Computed values

| crystal | system | functional | result |
|---|---|---|---|
| protonolysis reaction Ta(CH$_3$)$_2$(NH$_2$)Cl$_2$(g) + NH$_3$(g) → Ta(CH$_3$)(NH$_2$)$_2$Cl$_2$(g) + CH$_4$(g) | - | ωB97X-D3(BJ) | length of the newly formed Ta–N bond in the first product 1.99 Å; Ta-N Mayer BO (bond formed, product 1) 1.21; Hirshfeld charge of Ta in the first product 0.70 e; H–C internuclear separation for the new bond in the second-listed product 1.10 Å; H-C Mayer BO (bond formed, product 2) 1.00 |
| transition state of the gas-phase ligand exchange Ta((CH3)3CN)(N(CH3)2)3 + BCl3 → Ta((CH3)3CN)(N(CH3)2)2Cl + BCl2N(CH3)2 | S = 0 pathway, step 2 of 2 | ωB97X-D3(BJ) | length of the Ta–N bond that is cleaved in the reaction 2.70 Å; Mayer bond order of the Ta–N bond broken in the reaction 0.17; length of the B–Cl bond that is cleaved in the reaction 2.83 Å; Mayer bond order of the B–Cl bond broken in the reaction 0.11; separation of the tantalum and chlorine atoms between which the reaction forms a bond 2.43 Å; MBO of the Ta–Cl bond that forms in the reaction 0.86 |